Simulation summary

1. amorphous MgAl2O4, one H2O molecule: rev-vdW-DF2 on r2SCAN+rVV10 geometries (remark: not checked against measurements; a learned potential made the glass; for the intact gas, which may also react with the glass; may be too low, as a cell with no path isn't counted; in some cells the gas reacts beyond the saddle) median activation energy of permeability for 2 model cells (peak of the lowest-barrier path across the glass, gas-phase reference) 2.56 eV, diffusion energy barrier ΔE_diff (top of the easiest pathway through the glass, with the lowest-energy site as zero), median value for 2 cells 2.74 eV
2. amorphous TiSi2O6, one NH3 molecule: r2SCAN on r2SCAN+rVV10 geometries (remark: not checked against measurements; a learned potential made the glass; in some cells one of the path's saddles is unconfirmed, so the barrier may be too low, or a lower path may be missing, or counted from a lower form of the glass) median activation energy of permeability for 5 model cells (peak of the lowest-barrier path across the glass, gas-phase reference) 0.56 eV, diffusion energy barrier ΔE_diff (top of the easiest pathway through the glass, with the lowest-energy site as zero), median value for 5 cells 1.39 eV
3. HfAl2O5 (amorphous), one triplet O2 molecule: r2SCAN+rVV10 (remark: not checked against measurements; a learned potential made the glass; the search can miss sites where the gas takes an electron or reacts; for the intact gas, which may also react with the glass; in some cells the gas is partly an ion, which semilocal DFT favours, or the barrier is only a lower bound for its path, or a lower path may be missing, or some of the gas's spin passes to the glass, or one of the path's saddles is unconfirmed, so the barrier may be too low, or what the saddle joins is unconfirmed, or the top is approximate, as no saddle converged, or another electronic state may be lower) median activation energy of permeability for 5 model cells (peak of the lowest-barrier path across the glass, gas-phase reference) 3.46 eV, ZPE-corrected Ea for permeation (energy maximum on the lowest-barrier route through the amorphous solid, relative to the free gaseous permeant, median of 5 cells) 3.51 eV, diffusion energy barrier ΔE_diff (top of the easiest pathway through the glass, with the lowest-energy site as zero), median value for 5 cells 2.84 eV, E_diff incl. ZPE (top of easiest path through the glass vs. lowest site, median of 5 cells) 2.85 eV
4. Ta2O5 (amorphous), one Kr atom, at one cell's bottleneck, in a ring of 6 Ta and 6 O atoms, centred 1.27 Å from the nearest atom of the undisturbed glass, closest contact Kr to O 2.65 Å: r2SCAN on r2SCAN+rVV10 geometries (remark: not checked against measurements; a learned potential made the glass; bonds of the glass change) overall permeation barrier along the optimal minimum-energy path (MEP) through the glass, referenced to the isolated gas species 4.23 eV, activation energy for diffusion, from the most stable site to the top of the easiest path through the glass 4.24 eV
5. amorphous Hf2Si2O5N2, one H2 molecule, at one cell's bottleneck, in a ring of 1 Hf, 5 Si, 4 N and 2 O atoms, centred 1.98 Å from the nearest atom of the undisturbed glass, closest contact H to O 2.15 Å: rev-vdW-DF2 on r2SCAN+rVV10 geometries (remark: not checked against measurements; a learned potential made the glass) overall permeation barrier along the optimal minimum-energy path (MEP) through the glass, referenced to the isolated gas species 0.96 eV, activation energy for diffusion, from the most stable site to the top of the easiest path through the glass 0.93 eV
6. Zr2Al2O7 (amorphous), one Ne atom, at one cell's bottleneck, in a ring of 4 Al, 1 Zr and 5 O atoms, centred 1.46 Å from the nearest atom of the undisturbed glass, closest contact Ne to O 2.18 Å: r2SCAN+rVV10 (remark: not checked against measurements; a learned potential made the glass; bonds of the glass change) overall permeation barrier along the optimal minimum-energy path (MEP) through the glass, referenced to the isolated gas species 2.76 eV, activation energy for diffusion, from the most stable site to the top of the easiest path through the glass 2.48 eV, permeation-barrier zero-point correction ΔE_ZPE 0.04 eV
7. borosilicate glass with an atomic ratio B:Si = 4:15 (modeled as Si30B8O72), one He atom, at one cell's bottleneck, in a ring of 8 Si, 3 B and 11 O atoms, centred 1.99 Å from the nearest atom of the undisturbed glass, closest contact He to O 2.34 Å: PBE0-D3(BJ) on r2SCAN+rVV10 geometries (remark: not checked against measurements; the glass is a bond-switching model) overall permeation barrier along the optimal minimum-energy path (MEP) through the glass, referenced to the isolated gas species 0.20 eV, activation energy for diffusion, from the most stable site to the top of the easiest path through the glass 0.26 eV
8. GeSe2 (amorphous), one Kr atom, at one supercell's bottleneck, with a closest Kr–Se contact of 3.06 Å and its centre 2.55 Å from the nearest atom of the empty host: rev-vdW-DF2 on r2SCAN+rVV10 geometries (remark: not checked against measurements; a learned potential made the glass) overall permeation barrier along the optimal minimum-energy path (MEP) through the glass, referenced to the isolated gas species 0.97 eV, activation energy for diffusion, from the most stable site to the top of the easiest path through the glass 1.22 eV
9. amorphous GeSe, one H2 molecule: PBE0-D3(BJ) on r2SCAN+rVV10 geometries (remark: not checked against measurements; a learned potential made the glass; in some cells the top is approximate, as no saddle converged, or a lower path may be missing) median activation energy of permeability for 5 model cells (peak of the lowest-barrier path across the glass, gas-phase reference) 0.65 eV, diffusion energy barrier ΔE_diff (top of the easiest pathway through the glass, with the lowest-energy site as zero), median value for 5 cells 0.69 eV
10. Nb2O5 (amorphous), one N2 molecule: r2SCAN+rVV10 (remark: not checked against measurements; a learned potential made the glass; in some cells a lower path may be missing) median activation energy of permeability for 5 model cells (peak of the lowest-barrier path across the glass, gas-phase reference) 1.96 eV, ZPE-corrected Ea for permeation (energy maximum on the lowest-barrier route through the amorphous solid, relative to the free gaseous permeant, median of 5 cells) 2.03 eV
11. ZrSiO4 (amorphous), one Ne atom, at one cell's bottleneck, in a ring of 3 Zr, 2 Si and 5 O atoms, centred 1.99 Å from the nearest atom of the undisturbed glass, closest contact Ne to O 2.25 Å: PBE0-D3(BJ) on r2SCAN+rVV10 geometries (remark: not checked against measurements; a learned potential made the glass) overall permeation barrier along the optimal minimum-energy path (MEP) through the glass, referenced to the isolated gas species 1.66 eV, activation energy for diffusion, from the most stable site to the top of the easiest path through the glass 1.56 eV
12. HfO2 (amorphous), one triplet O2 molecule, at one cell's bottleneck, in a ring of 4 Hf and 4 O atoms, centred 1.64 Å from the nearest atom of the undisturbed glass, closest contact O to O 2.11 Å: r2SCAN+rVV10 (remark: not checked against measurements; a learned potential made the glass; bonds of the glass change; the search can miss sites where the gas takes an electron or reacts; for the intact gas, which may also react with the glass; the gas is partly an ion, which semilocal DFT favours; some of the gas's spin passes to the glass; a lower path may be missing) overall permeation barrier along the optimal minimum-energy path (MEP) through the glass, referenced to the isolated gas species 2.96 eV, activation energy for diffusion, from the most stable site to the top of the easiest path through the glass 2.11 eV, permeation-barrier zero-point correction ΔE_ZPE 0.05 eV
13. amorphous SiO_x network with stoichiometry x = 1.5 (represented by Si44O66), one triplet O2 molecule, at one cell's bottleneck, in a ring of 7 Si and 5 O atoms, centred 2.14 Å from the nearest atom of the undisturbed glass, closest contact O to O 2.55 Å: PBE0-D3(BJ) on r2SCAN+rVV10 geometries (remark: not checked against measurements; the glass is a bond-switching model; the search can miss sites where the gas takes an electron or reacts) overall permeation barrier along the optimal minimum-energy path (MEP) through the glass, referenced to the isolated gas species 0.74 eV, activation energy for diffusion, from the most stable site to the top of the easiest path through the glass 0.88 eV
14. La2Si2O7 (amorphous), one triplet O2 molecule: rev-vdW-DF2 on r2SCAN+rVV10 geometries (remark: not checked against measurements; a learned potential made the glass; the search can miss sites where the gas takes an electron or reacts; in some cells one of the path's saddles is unconfirmed, so the barrier may be too low, or a lower path may be missing, or the barrier is only a lower bound for its path) median activation energy of permeability for 5 model cells (peak of the lowest-barrier path across the glass, gas-phase reference) 1.80 eV, diffusion energy barrier ΔE_diff (top of the easiest pathway through the glass, with the lowest-energy site as zero), median value for 5 cells 1.66 eV
15. SiBCN glass (H atomic fraction 8%, model stoichiometry Si28B24N54C8H10), one Xe atom: r2SCAN+rVV10 (remark: not checked against measurements; the glass is a bond-switching model; in some cells what the saddle joins is unconfirmed, or a structure isn't fully relaxed, or the barrier is only a lower bound for its path, or one of the path's saddles is unconfirmed, so the barrier may be too low) median activation energy of permeability for 5 model cells (peak of the lowest-barrier path across the glass, gas-phase reference) 3.33 eV, ZPE-corrected Ea for permeation (energy maximum on the lowest-barrier route through the amorphous solid, relative to the free gaseous permeant, median of 5 cells) 3.35 eV
16. amorphous Al2SiO5, one Kr atom, at one cell's bottleneck, in a ring of 3 Al, 3 Si and 6 O atoms, centred 2.19 Å from the nearest atom of the undisturbed glass, closest contact Kr to O 2.56 Å: PBE0-D3(BJ) on r2SCAN+rVV10 geometries (remark: not checked against measurements; a learned potential made the glass; bonds of the glass change) overall permeation barrier along the optimal minimum-energy path (MEP) through the glass, referenced to the isolated gas species 3.43 eV
17. MgSiO3 (amorphous), one triplet O2 molecule, at one cell's bottleneck, in a ring of 2 Mg, 4 Si and 6 O atoms, centred 2 Å from the nearest atom of the undisturbed glass, closest contact O to O 2.31 Å: r2SCAN+rVV10 (remark: not checked against measurements; a learned potential made the glass; bonds of the glass change; the search can miss sites where the gas takes an electron or reacts; a lower path may be missing) overall permeation barrier along the optimal minimum-energy path (MEP) through the glass, referenced to the isolated gas species 2.34 eV, activation energy for diffusion, from the most stable site to the top of the easiest path through the glass 2.24 eV, permeation-barrier zero-point correction ΔE_ZPE 0.06 eV
18. amorphous SnO2, one Ar atom, at one cell's bottleneck, in a ring of 5 Sn and 5 O atoms, centred 1.59 Å from the nearest atom of the undisturbed glass, closest contact Ar to O 2.43 Å: r2SCAN on r2SCAN+rVV10 geometries (remark: not checked against measurements; a learned potential made the glass; bonds of the glass change; a lower path may be missing) overall permeation barrier along the optimal minimum-energy path (MEP) through the glass, referenced to the isolated gas species 5.43 eV, activation energy for diffusion, from the most stable site to the top of the easiest path through the glass 3.25 eV
19. BPSG oxide with atomic ratios B/Si = 3/14 and P/Si = 2/14 (simulation cell Si28B6P4O75), one N2 molecule, at one cell's bottleneck, in a ring of 5 Si, 3 B, 2 P and 10 O atoms, centred 1.99 Å from the nearest atom of the undisturbed glass, closest contact N to B 2.56 Å: r2SCAN on r2SCAN+rVV10 geometries (remark: not checked against measurements; the glass is a bond-switching model) overall permeation barrier along the optimal minimum-energy path (MEP) through the glass, referenced to the isolated gas species 1.19 eV, activation energy for diffusion, from the most stable site to the top of the easiest path through the glass 1.19 eV
20. amorphous SiO_x network with stoichiometry x = 1.75 (represented by Si40O70), one He atom, at one cell's bottleneck, in a ring of 7 Si and 6 O atoms, centred 2.45 Å from the nearest atom of the undisturbed glass, closest contact He to O 2.52 Å: rev-vdW-DF2 on r2SCAN+rVV10 geometries (remark: not checked against measurements; the glass is a bond-switching model) overall permeation barrier along the optimal minimum-energy path (MEP) through the glass, referenced to the isolated gas species 0.09 eV, activation energy for diffusion, from the most stable site to the top of the easiest path through the glass 0.14 eV
21. amorphous SiO2 (OH/Si = 1/6, modeled as Si36O75H6), one NH3 molecule, at one cell's bottleneck, in a ring of 11 Si and 11 O atoms, centred 2.21 Å from the nearest atom of the undisturbed glass, closest contact H to O 2.02 Å: r2SCAN+rVV10 (remark: not checked against measurements; the glass is a bond-switching model; a lower path may be missing) overall permeation barrier along the optimal minimum-energy path (MEP) through the glass, referenced to the isolated gas species 0.33 eV, activation energy for diffusion, from the most stable site to the top of the easiest path through the glass 1.25 eV, permeation-barrier zero-point correction ΔE_ZPE 0.12 eV
22. Si-rich hydrogenated amorphous silicon nitride (a-SiN:H, 13 at.% H, Si52N56H16 supercell), one H2 molecule, at one cell's bottleneck, in a ring of 7 Si and 5 N atoms, centred 1.3 Å from the nearest atom of the undisturbed glass, closest contact H to H 1.54 Å: r2SCAN+rVV10 (remark: not checked against measurements; the glass is a bond-switching model) overall permeation barrier along the optimal minimum-energy path (MEP) through the glass, referenced to the isolated gas species 2.58 eV, activation energy for diffusion, from the most stable site to the top of the easiest path through the glass 2.73 eV, permeation-barrier zero-point correction ΔE_ZPE 0.19 eV
23. organosilicate glass (SiCOH) in porous form (methyl:Si = 2:3, cell formula Si27C18O45H54), one NO molecule, at one supercell's bottleneck, with a closest N–H contact of 2.72 Å and its centre 2.6 Å from the nearest atom of the empty host: PBE0-D3(BJ) on r2SCAN+rVV10 geometries (remark: not checked against measurements; the glass is a bond-switching model; the search can miss sites where the gas takes an electron or reacts; the top is approximate, as no saddle converged) overall permeation barrier along the optimal minimum-energy path (MEP) through the glass, referenced to the isolated gas species -0.13 eV, activation energy for diffusion, from the most stable site to the top of the easiest path through the glass 0.07 eV
24. CaMgSi2O6 (amorphous), one H2 molecule, at one cell's bottleneck, in a ring of 2 Mg, 3 Si and 5 O atoms, centred 2.01 Å from the nearest atom of the undisturbed glass, closest contact H to O 2.16 Å: r2SCAN+rVV10 (remark: not checked against measurements; a learned potential made the glass; one of the path's saddles is unconfirmed, so the barrier may be too low) overall permeation barrier along the optimal minimum-energy path (MEP) through the glass, referenced to the isolated gas species 0.78 eV, activation energy for diffusion, from the most stable site to the top of the easiest path through the glass 0.86 eV, permeation-barrier zero-point correction ΔE_ZPE 0.13 eV
25. amorphous SiO2 (densified), one HF molecule, at one cell's bottleneck, in a ring of 9 Si and 9 O atoms, centred 1.9 Å from the nearest atom of the undisturbed glass, closest contact H to O 1.55 Å: r2SCAN on r2SCAN+rVV10 geometries (remark: not checked against measurements; the glass is a bond-switching model; a lower path may be missing) overall permeation barrier along the optimal minimum-energy path (MEP) through the glass, referenced to the isolated gas species 0.70 eV, activation energy for diffusion, from the most stable site to the top of the easiest path through the glass 0.99 eV
26. ZrO2 (amorphous), one triplet O2 molecule, at one supercell's bottleneck, with a closest O–Zr contact of 2.18 Å and its centre 0.95 Å from the nearest atom of the empty host: rev-vdW-DF2 on r2SCAN+rVV10 geometries (remark: not checked against measurements; a learned potential made the glass; bonds of the glass change; the search can miss sites where the gas takes an electron or reacts; for the intact gas, which may also react with the glass; the gas reacts beyond the saddle; a structure isn't fully relaxed; the gas is partly an ion, which semilocal DFT favours; some of the gas's spin passes to the glass; the top is approximate, as no saddle converged) overall permeation barrier along the optimal minimum-energy path (MEP) through the glass, referenced to the isolated gas species 2.97 eV, activation energy for diffusion, from the most stable site to the top of the easiest path through the glass 2.09 eV
27. methylated silica glass (SiCOH) with equal numbers of methyl groups and Si atoms (simulation cell Si22C22O33H66), one Kr atom, at one supercell's bottleneck, with a closest Kr–H contact of 2.71 Å and its centre 1.68 Å from the nearest atom of the empty host: r2SCAN on r2SCAN+rVV10 geometries (remark: not checked against measurements; the glass is a bond-switching model; the gas only turns or shifts at the saddle; the top is approximate, as no saddle converged) overall permeation barrier along the optimal minimum-energy path (MEP) through the glass, referenced to the isolated gas species 0.61 eV, activation energy for diffusion, from the most stable site to the top of the easiest path through the glass 0.59 eV
28. amorphous LaAlO3, one He atom, at one cell's bottleneck, in a ring of 2 Al, 2 La and 4 O atoms, centred 1.79 Å from the nearest atom of the undisturbed glass, closest contact He to O 2.08 Å: r2SCAN+rVV10 (remark: not checked against measurements; a learned potential made the glass) overall permeation barrier along the optimal minimum-energy path (MEP) through the glass, referenced to the isolated gas species 1.00 eV, activation energy for diffusion, from the most stable site to the top of the easiest path through the glass 0.89 eV, permeation-barrier zero-point correction ΔE_ZPE 0.07 eV
29. GeO2 (amorphous), one N2 molecule, at one cell's bottleneck, in a ring of 11 Ge and 11 O atoms, centred 1.72 Å from the nearest atom of the undisturbed glass, closest contact N to O 2.57 Å: rev-vdW-DF2 on r2SCAN+rVV10 geometries (remark: not checked against measurements; a learned potential made the glass; the top is approximate, as no saddle converged) overall permeation barrier along the optimal minimum-energy path (MEP) through the glass, referenced to the isolated gas species 1.52 eV, activation energy for diffusion, from the most stable site to the top of the easiest path through the glass 1.75 eV
30. As2Se3 (amorphous), one CO2 molecule, at one supercell's bottleneck, with a closest O–As contact of 2.84 Å and its centre 1.16 Å from the nearest atom of the empty host: rev-vdW-DF2 on r2SCAN+rVV10 geometries (remark: not checked against measurements; a learned potential made the glass) overall permeation barrier along the optimal minimum-energy path (MEP) through the glass, referenced to the isolated gas species 0.78 eV, activation energy for diffusion, from the most stable site to the top of the easiest path through the glass 0.75 eV
31. amorphous Ta3N5, one He atom, at one cell's bottleneck, in a ring of 4 Ta and 4 N atoms, centred 1.66 Å from the nearest atom of the undisturbed glass, closest contact He to N 1.94 Å: r2SCAN on r2SCAN+rVV10 geometries (remark: not checked against measurements; a learned potential made the glass) overall permeation barrier along the optimal minimum-energy path (MEP) through the glass, referenced to the isolated gas species 2.01 eV
32. Ga2O3 (amorphous), one triplet O2 molecule, at one cell's bottleneck, in a ring of 6 Ga and 6 O atoms, centred 1.56 Å from the nearest atom of the undisturbed glass, closest contact O to O 2.32 Å: rev-vdW-DF2 on r2SCAN+rVV10 geometries (remark: not checked against measurements; a learned potential made the glass; bonds of the glass change; the search can miss sites where the gas takes an electron or reacts) overall permeation barrier along the optimal minimum-energy path (MEP) through the glass, referenced to the isolated gas species 3.16 eV, activation energy for diffusion, from the most stable site to the top of the easiest path through the glass 2.23 eV